Simulation summary

Task: estimate the HSE06-D3(BJ) result for the band of the bend of OH bonded to two Hf (the 3rd highest in wavenumber of 3 such; 4 modes per cell) on hydroxylated m-HfO<sub>2</sub>(001) (7.6 μ-OH per nm²) (1.1 nm² surface cell) (remark: such values missed their lab check in r2SCAN+rVV10; less sure, as it couples to atoms that were held).
Answer: harmonic freq. (intensity-weighted avg.) 625 cm^-1

Q: What does RPBE//r2SCAN+rVV10 give for the reaction O-Co(C5H5)* + HCOOH → O-Co(O2CH)* + CpH (co-reactant's ligand exchange; following O-H* + CoCp2 → O-Co(C5H5)* + CpH; the grafted Co is bonded to one O and one OH of the surface) on α-cristobalite SiO<sub>2</sub>(101) with 4.9 Q3 silanols (single Si-OH) per nm² (1.63 nm² supercell) (remark: r2SCAN+rVV10 missed its lab check on barriers; a lower path may exist; a spin crossing wasn't calculated; its electronic state is in doubt; the reference surface isn't in its lowest form)?
A: The E<sub>a</sub> from the adsorbed state is 0.86 eV, the TS energy vs. separated reactants is 0.40 eV and the ΔE‡_overall, largest rise from any state to a subsequent one, desorption step included is 0.86 eV.